Simulation summary

One impact of a neutral 25 eV He atom on adsorbate-free W(100) (incident along the normal, on a line that passes 0.46 Å from W at the top and 1.80 Å from W 1.5 Å below the top, slab at 0 K) was studied in r2SCAN molecular dynamics (remark: not checked against measurements; the error in the total energy is over a tenth of the energy lost; one trajectory, not a mean), where its reflected He kinetic energy equals 23.66 eV and its He energy retention on reflection equals 94.6 %.